DFT results

[PBEsol] cubic Co (cobalt) in Fm-3m, cubic, free-standing (100) slab, 1.21 nm thick,, 7 atomic layers (remark: not checked against measurements): energy per atom relative to the bulk crystal at 0 K = 0.314 eV per atom, effective surface energy γ_eff at 0 K (excess energy per nominal area) = 2.94 J/m2
[ωB97M-V//ωB97X-D3(BJ)] gaseous C4H5O2 (SMILES O=C1[CH]CCO1) (remark: not checked against measurements): IP_ad (cation rearranges during geometry optimization) = 8.38 eV